KTlSe2 in I4/mcm, Pb substituting for Tl, 1 in 8
functional: r2SCAN
lattice constant a: 8.148 Å
lattice constant c: 7.151 Å
mean distance from the doped site to its 4 nearest neighbours: 2.817 Å
change in volume per atom: 0.351 %